Simulation summary

With r2SCAN, we obtain for CaCu2SnO4 [C2/m] a net spin moment of 0.00 μ_B/atom.
With r²SCAN+rVV10, we obtain for InSiSe3 [R-3] a net spin moment of 0.00 μ_B/atom.
With r2SCAN, we obtain for rhombohedral Tb-Zr-Al compound Tb$_{4}$ZrAl$_{15}$ [R$\bar{3}$m, #166] (remark: 4f moments left out) a net spin moment of 0.00 μ_B/atom.
With PBEsol, we obtain for cubic yttrium nitride Y$_{4}$N$_{3}$ [I$\bar{4}$3m, #217] a net spin moment of 0.00 μ_B/atom.
Calculations on tetragonal thorium nickel carbide Th$_{2}$NiC$_{2}$ [I4/mmm, #139] with r2SCAN yield a net spin moment of 0.00 μ_B/atom.
Calculations on rhombohedral MgHf(BO$_{3}$)$_{2}$ [R$\bar{3}$, #148] with r2SCAN yield a net spin moment of 0.00 μ_B/atom.
Calculations on BaV4O9 [P4/n] with r²SCAN+U yield a net spin moment of 0.00 μ_B/atom.
Calculations on monoclinic copper nickel oxide CuNi$_{3}$O$_{4}$ [C2/m, #12] with r²SCAN+U+rVV10 yield a net spin moment of 0.00 μ_B/atom.
Calculations on hexagonal bismuth hafnium sulfide BiHf$_{4}$S$_{3}$ [P$\bar{6}$m2, #187] with r2SCAN yield a net spin moment of 0.00 μ_B/atom.
With r²SCAN+rVV10, we obtain for rhombohedral SiBCP [R3m, #160] a net spin moment of 0.00 μ_B/atom.
Calculations on rhombohedral lutetium bismuth oxide LuBi$_{3}$O$_{6}$ [R3, #146] with r2SCAN yield a net spin moment of 0.00 μ_B/atom.
Calculations on rhombohedral Ca-Mg-Pd compound Ca$_{2}$MgPd$_{3}$ [R$\bar{3}$m, #166] with r2SCAN yield a net spin moment of 0.00 μ_B/atom.
With r²SCAN+rVV10, we obtain for HgIn2Te4 [R3] a net spin moment of 0.00 μ_B/atom.
Calculations on hexagonal In$_{3}$O$_{3}$(BO$_{3}$) [P6$_{3}$/m, #176] with r2SCAN yield a net spin moment of 0.00 μ_B/atom.
Calculations on trigonal SbF$_{2}$ [P$\bar{3}$, #147] with vdW-DF-cx yield a net spin moment of 0.00 μ_B/atom.
With r2SCAN, we obtain for cubic scandium platinum arsenide ScPtAs [F$\bar{4}$3m, #216] a net spin moment of 0.00 μ_B/atom.